| formula | symmetry | system | functional | remark | E_f [eV atom⁻¹] |
|---|---|---|---|---|---|
| Zr2WC2 | P4/mbm | - | r2SCAN | - | -0.38 |
| PtIr2Si2 | P-3m1, No. 164 | - | LDA | - | -0.60 |
| CsRbBr2I4 | R-3m, No. 166 | - | PBEsol | - | -1.00 |
| Hf2CS MAX phase | - | - | OFR2 | - | -1.51 |
| YRu2AsP | I4mm, No. 107 | - | WC | doubtful: it includes the strain energy of another functional's geometry | -0.92 |
| SrLiSn | P-6m2, No. 187 | - | HSE06 | - | -0.58 |
| Cu3Ag3Sn2Bi2 | Pm | - | PET-OMat-S (machine-learned potential) | - | 0.09 |
| NaYZn2Ga2 | P-3m1, No. 164 | - | MS1 | doubtful: it includes the strain energy of another functional's geometry | -0.36 |
| In5N3Sb2 | R3m, No. 160 | - | r2SCAN | - | 0.07 |
| Fe2Pt5Zn | I4/mmm, No. 139 | spins ferromagnetic | LDA | doubtful: it includes the strain energy of another functional's geometry | -0.24 |
| ZnSc2GeO6 | P-3m1, No. 164 | - | LDA | doubtful: it includes the strain energy of another functional's geometry | -2.60 |
| Mg2Cd2ZnTe5 | R3m | - | r2SCAN | - | -0.57 |
| Ba4SnBr10 | I4/m, No. 87 | - | PET-OMat-S (machine-learned potential) | - | -2.07 |
| MnOs6Ga6 | Immm, No. 71 | - | PBEsol | doubtful: it relaxed to a cell whose proportions differ from the given one's by over 8% | 0.30 |
| Ru6Rh4CuNi | P3m1, No. 156 | - | PET-OMat-S (machine-learned potential) | - | 0.05 |
| CdCu2O3 | Cmmm, No. 65 | - | MACE-MPA-0 (machine-learned potential) | - | -0.76 |
| Ti3ZrS8 | R-3m, No. 166 | - | r2SCAN+D3(BJ) | - | -1.62 |
| Ba2SrTi3O9 | Cm | - | SevenNet-0 (machine-learned potential) | - | -3.15 |
| Hf3NiRh2 | P4/mmm, No. 123 | - | optB86b-vdW | - | -0.72 |
| LuHBrI | P-3m1, No. 164 | P-3m1 order with 25% unlike pairs | r2SCAN+D3(BJ) | - | -1.64 |
| Cu2GaAlS4 | I-4, No. 82 | - | HSE06 | doubtful: it includes the strain energy of another functional's geometry | -0.84 |
| HfWSi2C4 | P3m1, No. 156 | P3m1 order with 10% unlike pairs | LAK | doubtful: it includes the strain energy of another functional's geometry | 0.05 |
| PtPdGeSi | Pm, No. 6 | - | SCAN | doubtful: it includes the strain energy of another functional's geometry | -0.64 |
| Ca2OS | I-42d, No. 122 | - | PBEsol | - | -2.42 |